Relaxed structures from a DFT study of one Ar atom in silicon-rich hydrogenated amorphous silicon nitride (SiN:H) with 13% H (modelled as Si52N56H16)

They can include metastable forms, forms that only their symmetry keeps from distorting, and reference structures, such as a clean host or a free molecule. Many lattices were held, and may come from another functional. Learned potentials proposed many of the starting structures, and made any amorphous part.

A cell of the film with one added Ar (1 Ar, 16 H, 56 N and 52 Si atoms), relaxed in r2SCAN+rVV10:
125
Lattice="11.4863 -0.1544 0.0192 -0.1547 11.3908 0.1011 0.0189 0.1016 11.1727" pbc="T T T"
H 4.122 8.024 0.088
N 4.767 5.572 0.238
Si 7.393 6.879 0.19
Si 5.037 3.822 0.45
Si 2.107 3.218 0.562
H 7.687 5.537 0.721
N 8.939 10.444 0.772
Si 0.85 10.03 0.909
N 1.52 1.623 0.952
N -0.059 6.672 1.039
H 4.221 10.353 0.988
Si 4.735 7.125 1.094
Si 9.417 8.878 1.259
N 6.37 7.585 1.423
N 7.899 1.474 1.484
Si 10.422 5.205 1.718
N 11.078 9.001 1.689
Si 7.986 11.21 1.996
N 4.763 3.43 2.112
N 2.029 3.93 2.092
Si 4.875 10.781 2.245
Si 0.358 7.75 2.328
N 6.542 10.284 2.269
N 1.771 10.639 2.293
H 7.527 3.81 2.414
Si 1.8 0.93 2.595
H 8.231 5.387 2.589
Si 4.836 1.736 2.741
N 8.648 8.416 2.721
Si 6.938 8.64 2.697
N 9.164 5.697 2.845
N 2.003 7.991 2.758
Si 7.772 2.436 2.885
Si 0.513 4.16 2.897
Si 3.5 4.451 2.86
Si 3.394 6.869 2.891
H 8.754 11.195 3.252
N 3.255 1.414 3.535
Si 2.311 9.57 3.521
N 4.057 9.851 3.563
N 6.322 1.877 3.66
Si 9.334 7.166 3.736
N 11.055 7.194 3.792
N 0.534 1.018 3.887
N 9.17 2.323 3.893
Si 10.94 2.285 4.052
N 1.137 4.936 4.343
N 6.417 8.406 4.319
N 4.034 7.241 4.45
Si 4.799 8.788 4.692
H 8.955 2.833 4.757
H 6.652 5.842 4.776
Si 2.637 4.066 4.93
Si 0.409 6.384 4.907
N 1.411 9.87 5.068
Si 0.893 0.049 5.333
Si 3.17 1.827 5.261
Si 6.362 2.093 5.338
N 8.697 7.341 5.347
Si 6.998 7.149 5.399
N 10.985 2.799 5.734
H 6.868 3.455 5.665
N 1.633 7.245 5.696
H 7.326 1.106 5.882
N 4.786 1.744 5.918
Si 3.283 6.685 5.882
N 10.692 5.839 6.09
N 3.179 5.006 6.235
N 2.15 0.843 6.294
Si 1.145 8.697 6.396
N 4.649 9.149 6.387
N 10.98 -0.08 6.453
Si 11.248 4.31 6.668
Si 9.828 7.235 6.67
H 5.088 10.018 6.694
Si 10.796 1.581 6.923
N 10.917 8.571 6.856
N 6.412 7.134 7.062
Si 4.742 7.663 7.312
Si 1.908 5.102 7.429
Si 4.987 1.424 7.607
H 7.596 11.344 7.747
H 10.386 4.162 7.841
H 8.425 4.306 7.799
Si 10.785 10.034 7.84
H 4.948 11.368 7.941
Si 2.038 1.284 8.014
N 9.51 1.885 8.042
N 1.929 8.696 8.006
N 0.54 2.124 8.08
N 6.469 2.172 8.163
N 7.604 4.728 8.229
N 9.015 7.213 8.224
N 3.573 2.062 8.305
Si 7.46 6.458 8.306
Si 7.933 1.223 8.365
Si 2.332 7.069 8.599
N 2.152 4.216 8.876
N 4.961 4.523 8.916
N 4.083 7.225 8.906
Si 6.457 3.702 8.989
Si 1.267 9.895 9.109
Si 3.609 3.484 9.235
N 9.595 9.926 9.19
Si 10.789 2.23 9.26
N 1.908 0.156 9.385
Si 9.652 8.14 9.606
Si 5.042 6.078 9.751
N 6.656 6.733 9.799
N 1.26 6.431 9.886
Ar 5.94 9.884 9.907
N 10.996 3.744 10.031
N 8.122 0.97 10.055
Si 1.089 4.675 10.139
H 9 5.266 10.247
N 10.817 0.93 10.379
Si 9.299 11.228 10.418
Si 0.246 7.573 10.637
N 1.188 9.081 10.687
N 6.511 3.323 10.753
Si 0.938 0.642 10.855
N 3.656 3.188 10.922
Si 9.592 4.147 11.013
Si 7.919 2.345 11.133
N 8.811 7.958 11.121

A cell of the film with one added Ar (1 Ar, 16 H, 56 N and 52 Si atoms), relaxed in r2SCAN+rVV10:
125
Lattice="11.4863 -0.1544 0.0192 -0.1547 11.3908 0.1011 0.0189 0.1016 11.1727" pbc="T T T"
H 4.124 8.053 0.082
N 4.764 5.591 0.234
Si 7.389 6.891 0.169
Si 5.04 3.842 0.462
Si 2.108 3.216 0.57
H 7.672 5.546 0.698
N 8.922 10.421 0.731
Si 0.853 10.03 0.914
N 1.528 1.618 0.951
N -0.061 6.679 1.033
H 4.26 10.412 0.974
Si 4.732 7.144 1.085
Si 9.419 8.87 1.247
N 6.37 7.599 1.396
N 7.84 1.452 1.481
Si 10.425 5.21 1.706
N 11.075 9.007 1.693
Si 7.99 11.192 1.959
N 4.778 3.446 2.127
N 2.022 3.9 2.114
Si 0.354 7.753 2.326
N 6.557 10.276 2.293
N 1.78 10.643 2.294
Si 4.899 10.793 2.256
H 7.692 3.776 2.424
Si 1.825 0.935 2.603
H 8.228 5.405 2.554
N 8.649 8.405 2.71
Si 6.939 8.623 2.684
Si 4.878 1.749 2.764
N 9.163 5.694 2.828
N 1.999 7.992 2.75
Si 7.817 2.396 2.907
Si 0.499 4.161 2.902
Si 3.495 4.449 2.865
Si 3.385 6.864 2.88
H 8.831 11.16 3.152
N 3.292 1.411 3.546
Si 2.317 9.569 3.516
N 4.066 9.838 3.547
N 6.352 1.931 3.716
Si 9.333 7.155 3.725
N 11.053 7.184 3.788
N 0.581 1.038 3.905
N 9.203 2.12 3.891
Si 10.942 2.282 4.069
N 1.132 4.924 4.348
N 6.394 8.335 4.28
N 4.014 7.224 4.443
Si 4.796 8.763 4.672
H 8.861 1.792 4.8
H 6.659 5.795 4.766
Si 2.637 4.055 4.935
Si 0.406 6.376 4.907
N 1.423 9.87 5.066
Si 0.926 0.057 5.341
Si 3.194 1.813 5.277
N 8.688 7.317 5.333
Si 6.279 2.38 5.357
Si 6.99 7.105 5.376
Ar 8.064 10.474 5.531
H 6.39 3.837 5.594
N 10.999 2.789 5.748
N 1.626 7.24 5.694
N 4.81 1.713 5.947
Si 3.272 6.677 5.88
H 7.47 1.736 5.959
N 10.69 5.836 6.09
N 3.171 4.998 6.241
N 2.179 0.836 6.313
Si 1.141 8.695 6.387
N 4.65 9.142 6.363
N 11.021 -0.072 6.465
Si 11.237 4.307 6.672
Si 9.823 7.233 6.657
H 5.059 10.025 6.668
N 10.91 8.576 6.835
Si 10.823 1.582 6.943
N 6.404 7.12 7.04
Si 4.738 7.662 7.298
Si 1.9 5.096 7.436
Si 5.004 1.417 7.645
H 7.686 0.01 7.654
H 10.377 4.161 7.848
H 8.415 4.314 7.796
Si 10.79 10.031 7.833
Si 2.053 1.282 8.031
N 1.92 8.695 8
H 4.986 11.362 8.031
N 9.523 1.877 8.054
N 0.557 2.126 8.101
N 6.46 2.205 8.197
N 7.603 4.741 8.239
N 9.01 7.22 8.209
N 3.584 2.062 8.328
Si 7.453 6.469 8.293
Si 7.926 1.257 8.376
Si 2.328 7.07 8.592
N 2.154 4.217 8.885
N 4.956 4.54 8.924
N 4.08 7.243 8.896
Si 6.453 3.729 9.008
Si 1.264 9.891 9.11
Si 3.612 3.491 9.247
N 9.583 9.929 9.164
Si 10.798 2.226 9.274
N 1.909 0.148 9.391
Si 9.652 8.143 9.589
Si 5.036 6.099 9.746
N 6.647 6.766 9.78
N 1.26 6.432 9.885
N 10.999 3.74 10.042
N 8.109 0.969 10.058
Si 1.091 4.677 10.147
H 8.992 5.247 10.247
N 10.814 0.92 10.385
Si 9.29 11.223 10.395
Si 0.245 7.575 10.63
N 1.185 9.081 10.688
N 6.513 3.349 10.769
Si 0.939 0.636 10.86
N 3.66 3.202 10.936
Si 9.591 4.136 11.019
Si 7.902 2.34 11.143
N 8.822 7.947 11.107

A cell of the film with one added Ar (1 Ar, 16 H, 56 N and 52 Si atoms), relaxed in r2SCAN+rVV10:
125
Lattice="11.4863 -0.1544 0.0192 -0.1547 11.3908 0.1011 0.0189 0.1016 11.1727" pbc="T T T"
H 4.335 7.931 0.14
Si 7.438 6.841 0.216
N 4.923 5.486 0.326
Si 2.102 3.251 0.512
Si 5.074 3.716 0.466
H 7.801 5.505 0.71
N 8.886 10.472 0.751
N 1.512 1.665 0.906
Ar 2.372 6.248 0.868
Si 0.844 10.098 0.91
H 4.122 10.252 0.91
N 11.234 6.702 1.059
Si 4.857 7.002 1.177
Si 9.392 8.922 1.264
N 7.688 1.43 1.484
N 6.455 7.417 1.559
Si 10.477 5.232 1.723
N 11.037 9.168 1.717
Si 7.841 11.16 1.913
N 4.895 3.08 2.051
N 2.155 3.836 2.098
N 6.466 10.134 2.159
Si 4.827 10.632 2.155
Si 0.245 7.887 2.343
N 1.788 10.755 2.306
Si 1.818 1.043 2.571
Si 5.068 1.486 2.748
H 7.718 3.705 2.747
N 8.651 8.426 2.734
Si 6.952 8.578 2.738
H 8.346 5.269 2.773
N 1.897 8.177 2.779
Si 0.669 4.289 2.929
N 9.26 5.685 2.93
Si 3.512 7.655 2.941
Si 7.886 2.271 2.994
Si 3.49 3.437 3.119
H 8.528 11.037 3.208
N 3.381 1.566 3.494
N 3.987 9.584 3.459
N 9.437 1.923 3.646
Si 2.146 9.708 3.587
H 9.469 0.902 3.743
N 6.468 1.612 3.788
Si 9.33 7.199 3.774
N 11.012 7.417 3.846
N 0.628 1.133 3.898
Si 11.067 2.428 4.066
N 1.215 5.274 4.197
N 6.413 8.441 4.371
N 4.034 7.238 4.492
H 6.627 5.866 4.802
Si 4.814 8.781 4.815
Si 0.413 6.55 4.88
Si 2.575 3.944 5.032
N 1.392 10.002 5.117
Si 0.949 0.211 5.364
Si 6.98 7.154 5.449
N 8.666 7.374 5.377
Si 3.49 1.857 5.487
Si 6.408 1.958 5.472
N 10.918 2.926 5.738
H 6.404 3.428 5.673
N 1.635 7.398 5.7
Si 3.22 6.704 5.892
H 7.694 1.407 5.967
N 5.026 1.108 6.097
N 10.721 5.962 6.09
N 3.132 5.043 6.229
N 2.227 0.882 6.336
N 10.992 0.031 6.429
Si 1.127 8.801 6.439
N 4.623 9.191 6.465
Si 11.216 4.42 6.659
Si 9.817 7.314 6.683
H 5.034 10.079 6.763
Si 10.783 1.686 6.906
N 10.891 8.669 6.865
N 6.364 7.154 7.1
Si 1.876 5.133 7.404
Si 4.684 7.661 7.37
H 7.736 -0.022 7.654
Si 5.058 1.26 7.818
H 8.463 4.37 7.85
Si 10.769 10.137 7.829
H 10.37 4.272 7.85
Si 2.059 1.335 8.015
N 1.913 8.761 8.035
N 9.514 1.928 8.052
N 0.547 2.163 8.077
N 6.492 2.194 8.181
N 7.606 4.768 8.232
N 8.979 7.274 8.223
N 3.62 2.107 8.268
Si 7.437 6.493 8.327
Si 7.949 1.254 8.357
Si 2.258 7.095 8.586
H 4.976 11.334 8.601
N 2.15 4.27 8.863
N 4.98 4.57 8.918
Si 6.467 3.726 8.977
N 4.027 7.218 8.98
Si 1.251 9.959 9.124
Si 3.622 3.537 9.197
N 9.554 9.992 9.159
Si 10.788 2.22 9.258
N 1.933 0.206 9.394
Si 9.581 8.229 9.586
Si 5.051 6.083 9.812
N 1.023 6.451 9.752
N 6.65 6.777 9.834
N 8.117 0.983 10.05
N 10.963 3.715 10.042
Si 1.014 4.686 10.077
H 9 5.219 10.241
N 10.817 0.919 10.367
Si 9.281 11.253 10.408
Si 0.116 7.644 10.589
N 6.52 3.308 10.724
N 1.138 9.112 10.694
Si 0.949 0.678 10.836
N 3.647 3.238 10.881
Si 9.59 4.134 11.06
N 8.761 8.029 11.115
Si 7.889 2.328 11.15

A cell of the film with one added Ar (1 Ar, 16 H, 56 N and 52 Si atoms), relaxed in r2SCAN+rVV10:
125
Lattice="11.4863 -0.1544 0.0192 -0.1547 11.3908 0.1011 0.0189 0.1016 11.1727" pbc="T T T"
N 4.678 5.418 0.228
Si 7.233 6.896 0.243
H 3.689 7.776 0.344
Si 5.006 3.664 0.369
Si 2.129 3.275 0.496
N 8.808 10.459 0.714
H 7.666 5.629 0.862
Si 0.776 10.132 0.913
H 4.088 10.308 0.945
N 1.475 1.726 0.955
N 11.329 6.669 1.095
Si 4.417 6.822 1.219
Si 9.283 8.893 1.212
N 7.669 1.41 1.446
N 6.05 7.508 1.438
N 10.93 9.167 1.639
Si 10.535 5.208 1.722
N 4.852 3.016 1.949
Si 7.796 11.136 1.905
N 2.277 3.973 2.034
N 6.432 10.134 2.195
Si 4.793 10.634 2.206
Si 0.203 7.955 2.333
N 1.71 10.757 2.302
Si 1.799 1.027 2.578
H 7.883 3.688 2.551
N 8.487 8.314 2.635
Si 5.129 1.483 2.691
N 1.857 8.222 2.699
Si 6.774 8.508 2.672
Si 7.97 2.281 2.914
Si 0.817 4.383 2.905
H 8.51 5.131 2.909
N 9.368 5.668 2.989
Si 3.532 3.421 3.068
Si 2.8 6.801 3.065
Ar 6.074 5.193 3.216
H 8.531 11.068 3.187
H 9.713 0.974 3.398
N 3.383 1.559 3.485
N 9.573 1.987 3.483
Si 2.223 9.685 3.531
N 3.975 9.837 3.567
N 6.517 1.736 3.747
N 1.423 5.802 3.704
Si 9.284 7.231 3.755
N 10.944 7.582 3.849
N 0.656 1.189 3.92
Si 11.152 2.522 4.081
N 6.287 8.295 4.318
N 3.83 7.192 4.393
Si 4.659 8.7 4.662
Si 0.416 6.699 4.794
Si 2.811 3.784 5.117
N 1.373 9.975 5.077
Si 0.921 0.168 5.342
H 6.699 5.826 5.307
Si 3.476 1.689 5.432
Si 6.425 2.027 5.433
N 8.651 7.468 5.369
Si 6.969 7.243 5.543
N 10.889 2.962 5.739
H 6.355 3.486 5.691
N 1.606 7.387 5.773
H 7.719 1.5 5.928
N 10.721 5.955 5.941
Si 3.221 6.703 5.913
N 5.041 1.137 6.022
N 3.09 5.04 6.242
N 2.214 0.815 6.33
N 4.51 9.149 6.341
N 10.971 0.036 6.42
Si 1.137 8.832 6.452
H 4.885 10.079 6.548
Si 9.821 7.325 6.648
Si 11.176 4.46 6.656
Si 10.767 1.695 6.892
N 10.898 8.667 6.884
N 6.392 7.358 7.2
Si 1.828 5.178 7.419
Si 4.685 7.725 7.353
H 7.762 0.015 7.588
H 8.373 4.402 7.72
Si 5.05 1.274 7.758
H 10.287 4.368 7.82
Si 10.758 10.137 7.838
Si 2.038 1.331 8
N 9.506 1.976 8.036
N 0.535 2.184 8.051
N 6.479 2.206 8.129
N 1.907 8.791 8.062
N 3.6 2.11 8.178
N 7.556 4.8 8.177
N 9.007 7.236 8.217
Si 7.947 1.278 8.323
Si 7.422 6.523 8.351
H 4.963 11.333 8.505
Si 2.277 7.137 8.629
Si 6.437 3.742 8.928
N 2.115 4.278 8.852
N 4.933 4.553 8.857
N 4.026 7.26 8.958
Si 3.581 3.517 9.136
Si 1.239 9.994 9.142
Si 10.783 2.275 9.247
N 9.553 9.976 9.17
N 1.905 0.251 9.411
Si 9.576 8.188 9.608
Si 4.975 6.059 9.765
N 6.586 6.701 9.844
N 1.185 6.495 9.906
N 8.092 0.988 10.009
N 10.971 3.784 10.032
Si 1.056 4.733 10.127
H 8.891 5.215 10.3
N 10.782 0.968 10.362
Si 9.256 11.26 10.394
N 6.499 3.321 10.675
Si 0.177 7.657 10.66
N 1.122 9.168 10.705
N 3.615 3.109 10.795
Si 0.912 0.729 10.859
Si 7.869 2.328 11.116
Si 9.576 4.149 11.066
N 8.654 7.995 11.086

A cell of the film (16 H, 56 N and 52 Si atoms), relaxed in r2SCAN+rVV10:
124
Lattice="11.4863 -0.1544 0.0192 -0.1547 11.3908 0.1011 0.0189 0.1016 11.1727" pbc="T T T"
N 4.709 5.422 0.228
Si 7.267 6.86 0.238
Si 5.054 3.683 0.399
H 3.775 7.788 0.392
Si 2.166 3.281 0.516
N 8.831 10.469 0.734
H 7.695 5.567 0.804
Si 0.795 10.136 0.924
N 1.497 1.736 0.96
H 4.082 10.33 0.961
N 11.353 6.67 1.098
Si 9.302 8.899 1.225
Si 4.469 6.795 1.258
N 7.692 1.441 1.471
N 6.116 7.412 1.508
Si 10.561 5.205 1.72
N 10.952 9.169 1.653
Si 7.807 11.153 1.918
N 4.955 3.108 2.016
N 2.32 3.978 2.053
N 6.442 10.127 2.16
Si 4.808 10.652 2.211
Si 0.224 7.952 2.338
N 1.728 10.771 2.315
Si 1.826 1.045 2.585
Si 5.157 1.511 2.705
H 7.714 3.749 2.696
N 1.879 8.227 2.71
N 8.514 8.327 2.651
Si 6.801 8.51 2.678
H 8.481 5.157 2.835
Si 7.953 2.322 2.946
Si 0.853 4.388 2.916
N 9.36 5.658 2.949
Si 3.595 3.48 3.093
Si 2.831 6.809 3.08
H 9.75 1.059 3.246
H 8.534 11.089 3.205
N 3.417 1.596 3.484
N 9.589 2.052 3.451
Si 2.239 9.696 3.542
N 3.99 9.865 3.585
N 1.456 5.807 3.714
Si 9.295 7.202 3.74
N 6.536 1.686 3.777
N 10.954 7.556 3.846
N 0.673 1.204 3.924
Si 11.17 2.54 4.09
N 6.309 8.347 4.32
N 3.858 7.213 4.406
Si 4.686 8.729 4.677
Si 0.433 6.692 4.8
H 6.614 5.812 4.851
Si 2.835 3.792 5.135
N 1.378 9.981 5.084
Si 0.933 0.177 5.345
Si 3.501 1.693 5.443
Si 6.941 7.144 5.428
N 8.635 7.368 5.35
Si 6.448 2.001 5.457
N 10.899 2.964 5.749
H 6.394 3.463 5.696
N 1.614 7.396 5.772
Si 3.22 6.711 5.912
N 5.055 1.128 6.045
H 7.739 1.468 5.954
N 10.747 5.946 5.95
N 2.229 0.824 6.331
N 3.106 5.048 6.255
N 10.983 0.038 6.424
N 4.563 9.138 6.37
Si 1.133 8.834 6.455
Si 9.813 7.309 6.635
H 4.971 10.048 6.597
Si 11.2 4.456 6.671
Si 10.78 1.695 6.899
N 10.886 8.663 6.873
N 6.374 7.171 7.096
Si 4.702 7.68 7.334
Si 1.852 5.168 7.439
H 7.787 -0.001 7.618
Si 5.063 1.258 7.78
H 8.44 4.358 7.791
H 10.311 4.368 7.836
Si 10.759 10.131 7.837
Si 2.054 1.33 8.006
N 9.523 1.973 8.05
N 0.554 2.186 8.053
N 1.905 8.786 8.065
N 3.618 2.099 8.204
N 6.493 2.185 8.15
N 7.598 4.759 8.198
N 8.997 7.238 8.204
Si 7.966 1.269 8.343
Si 7.432 6.481 8.32
H 4.975 11.315 8.524
Si 2.295 7.136 8.629
Si 6.461 3.723 8.944
N 2.152 4.272 8.874
N 4.962 4.54 8.869
N 4.049 7.249 8.95
Si 1.243 9.991 9.144
Si 3.615 3.503 9.167
N 9.562 9.972 9.179
Si 10.807 2.272 9.255
N 1.915 0.246 9.412
Si 9.579 8.179 9.607
Si 4.998 6.056 9.764
N 6.606 6.712 9.822
N 1.211 6.495 9.915
N 8.116 0.991 10.03
N 11.012 3.774 10.045
Si 1.091 4.734 10.145
H 8.951 5.22 10.282
N 10.804 0.965 10.37
Si 9.278 11.259 10.408
N 6.53 3.323 10.69
Si 0.193 7.654 10.661
N 1.127 9.171 10.71
N 3.664 3.102 10.835
Si 0.934 0.732 10.867
Si 7.901 2.338 11.131
Si 9.614 4.151 11.065
N 8.669 7.992 11.099

A cell of the film with one added Ar (1 Ar, 16 H, 56 N and 52 Si atoms), relaxed in r2SCAN+rVV10:
125
Lattice="11.2671 -0.0066 -0.0688 -0.0067 11.2445 -0.048 -0.0685 -0.0476 11.0235" pbc="T T T"
H 11.215 4.314 0.21
Si 9.156 6.741 0.166
H 5.349 8.707 0.269
H 9.605 1.242 0.542
Si 2.035 0.137 0.559
H 0.584 0.393 0.572
N 2.827 1.638 0.586
N 4.841 5.899 0.61
Si 2.323 7.407 0.615
Si 3.488 4.775 0.744
N 7.732 5.97 0.762
Si 0.169 8.421 0.801
Si 8.188 1.154 0.926
H 10.224 10.8 1.153
N 7.529 2.685 1.366
N 2.24 5.816 1.371
N 5.087 0.755 1.491
N 10.066 7.545 1.476
N 3.55 8.182 1.73
N 4.088 3.586 1.909
Si 3.806 1.868 1.997
Si 4.741 6.975 1.971
N 2.331 10.552 2.001
H 0.063 3.837 2.111
N 10.438 10.799 2.154
N 7.768 0.179 2.271
Si 7.275 5.967 2.422
N 6.298 7.404 2.428
Si 0.687 9.97 2.351
Si 6.108 0.269 2.747
Si 3.577 9.56 2.809
Si 7.316 2.956 3.097
N 6.535 4.527 3.059
Si 2.449 5.918 3.089
N 5.399 9.979 3.131
Si 9.017 10.685 3.081
Si 9.427 7.677 3.203
Si 4.836 4.428 3.279
N 4.161 6.003 3.293
N 8.353 9.079 3.34
N 8.615 6.166 3.385
Si 0.424 3.844 3.536
Si 6.611 8.714 3.476
H 0.681 9.264 3.616
N 3.321 1.462 3.699
N 6.144 1.743 3.739
N 2.009 4.42 3.772
H 1.135 11.19 3.933
N 1.653 7.089 4.04
N 8.793 3.158 4.107
N 0.247 2.282 4.225
Si 1.672 1.237 4.397
N 10.821 5.018 4.352
Si 9.117 4.89 4.455
N 9.389 0.324 4.567
Si 4.75 1.989 4.737
N 10.378 7.696 4.673
N 4.455 3.683 4.782
Si 2.336 8.527 4.825
Si 9.942 1.928 4.912
Si 0.287 6.475 4.94
H 5.625 7.343 5.01
N 6.329 8.08 5.016
Si 2.858 4.223 5.276
H 8.621 5.209 5.8
N 1.057 9.423 5.767
Si 9.009 10.533 5.854
Si 10.589 8.843 5.971
N 7.238 10.486 6.038
N 1.808 1.066 6.104
N 3.347 7.801 6.116
N 5.09 1.33 6.339
H 7.643 1.756 6.25
Si 6.411 9.003 6.44
Ar 6.129 5.327 6.47
N 0.89 6.456 6.545
Si 2.654 6.244 6.584
H 10.398 4.498 6.71
Si 6.713 0.751 6.813
N 10.232 1.933 6.784
Si 2.13 2.662 6.764
Si 1.653 10.729 6.753
H 8.062 7.472 7.008
Si 4.154 8.883 7.221
N 3.191 10.317 7.446
Si 10.19 0.27 7.545
Si 4.211 2.264 7.533
N 7.415 8.094 7.496
Si 10.698 3.406 7.63
N 10.325 8.187 7.656
H 7.464 3.413 7.922
N 1.168 3.407 8.016
N 0.472 10.854 8.028
H 5.061 3.336 8.088
Si 0.371 7.086 8.074
N 2.931 5.88 8.278
H 5.699 6.032 8.715
N 1.549 8.192 8.659
N 4.271 8.233 8.839
N 9.156 10.727 8.775
N 3.36 1.476 8.86
Si 7.838 0.601 9.037
Si 1.853 4.703 8.987
Si 3.44 11.03 8.99
Si 8.219 2.929 9.114
N 9.792 3.698 9.097
Si 7.14 7.778 9.132
Si 9.632 9.034 9.131
N 0.426 5.733 9.258
N 6.479 6.199 9.349
Si 2.9 7.342 9.316
Si 0.964 9.688 9.275
N 4.936 10.716 9.742
Si 5.401 9.046 9.878
N 8.628 7.9 9.976
Si 10.432 4.976 10.147
N 2.247 10.457 10.096
Si 3.512 2.421 10.278
N 2.862 4.019 10.279
N 10.944 9.217 10.255
N 5.247 2.312 10.454
N 7.228 0.383 10.664
Si 5.553 0.656 10.87
Si 6.667 3.244 10.902
Si 6.277 5.458 10.859

A cell of the film with one added Ar (1 Ar, 16 H, 56 N and 52 Si atoms), relaxed in r2SCAN+rVV10:
125
Lattice="11.2671 -0.0066 -0.0688 -0.0067 11.2445 -0.048 -0.0685 -0.0476 11.0235" pbc="T T T"
H 11.075 4.334 0.172
Si 9.144 6.787 0.151
H 5.378 8.705 0.265
Si 2.132 0.057 0.622
H 9.588 1.204 0.635
N 2.83 1.608 0.618
N 4.842 5.896 0.587
Si 2.326 7.405 0.621
Si 3.487 4.77 0.745
N 7.725 5.987 0.733
H 0.681 0.15 0.779
Si 0.182 8.441 0.801
Si 8.17 1.144 0.948
H 10.215 10.777 1.18
N 7.52 2.684 1.364
N 2.24 5.812 1.373
N 5.098 0.749 1.507
N 10.067 7.574 1.466
N 3.566 8.169 1.731
N 4.096 3.59 1.921
Si 3.821 1.871 2.02
Si 4.752 6.965 1.956
H 0.082 3.849 2.109
N 2.423 10.523 2.07
N 10.438 10.778 2.179
N 7.756 0.167 2.287
Si 0.725 9.997 2.343
Si 7.285 5.971 2.398
N 6.305 7.402 2.415
Si 6.104 0.26 2.772
Si 3.618 9.511 2.857
Si 7.318 2.958 3.095
N 6.548 4.535 3.052
Si 2.457 5.918 3.091
Si 9.013 10.678 3.095
Si 9.436 7.685 3.195
N 5.412 9.964 3.165
Si 4.853 4.44 3.292
N 4.17 6.006 3.286
N 8.63 6.169 3.354
N 8.35 9.073 3.352
Si 0.427 3.854 3.541
Si 6.618 8.692 3.486
H 0.714 9.262 3.595
N 3.333 1.497 3.726
N 6.145 1.75 3.75
N 2.018 4.422 3.783
H 1.148 11.213 3.916
N 1.658 7.084 4.043
N 8.797 3.159 4.094
N 0.247 2.292 4.227
N 10.81 5.027 4.349
Si 1.679 1.257 4.406
Si 9.099 4.896 4.441
N 9.377 0.331 4.572
N 10.381 7.702 4.67
Si 4.764 2.018 4.762
N 4.5 3.726 4.823
Si 2.348 8.514 4.831
Si 9.938 1.934 4.907
Si 0.287 6.48 4.939
H 5.682 7.254 5.027
N 6.336 8.036 5.018
Si 2.873 4.234 5.285
H 8.511 5.207 5.762
N 1.069 9.423 5.761
Si 9.005 10.535 5.857
Si 10.595 8.851 5.967
N 7.23 10.469 6.049
N 1.803 1.072 6.109
N 3.347 7.79 6.13
H 7.647 1.731 6.242
N 5.092 1.348 6.362
Si 6.408 8.977 6.433
N 0.885 6.463 6.547
H 10.403 4.504 6.589
Si 2.648 6.241 6.597
Si 1.661 10.727 6.748
Si 6.711 0.744 6.823
N 10.222 1.949 6.777
Si 2.12 2.674 6.762
H 8.024 7.399 6.973
Si 4.156 8.874 7.225
N 3.2 10.318 7.444
Si 10.196 0.28 7.535
Si 4.197 2.279 7.548
N 7.405 8.043 7.467
Si 10.664 3.464 7.568
N 10.325 8.203 7.656
H 7.345 3.401 7.897
N 1.14 3.458 7.977
N 0.477 10.845 8.015
H 5.028 3.379 8.086
Si 0.37 7.104 8.073
N 2.924 5.88 8.291
H 5.837 5.917 8.583
N 1.553 8.2 8.66
N 4.267 8.234 8.845
N 9.161 10.75 8.769
N 3.348 1.475 8.871
Si 7.846 0.627 9.036
N 9.685 3.858 8.973
Si 1.836 4.712 8.99
Si 3.448 11.027 8.989
Si 8.17 2.981 9.07
Si 7.14 7.762 9.107
Si 9.634 9.059 9.13
N 0.421 5.758 9.261
N 6.522 6.157 9.3
Si 2.899 7.343 9.324
Si 0.97 9.694 9.275
N 4.944 10.714 9.746
Si 5.409 9.039 9.87
N 8.61 7.947 9.973
Si 10.368 5.045 10.094
N 2.259 10.452 10.104
Ar 0.07 1.799 10.223
Si 3.496 2.407 10.298
N 2.833 4.001 10.29
N 10.946 9.237 10.255
N 5.232 2.308 10.465
N 7.231 0.401 10.66
Si 6.275 5.453 10.828
Si 5.554 0.654 10.879
Si 6.656 3.241 10.901
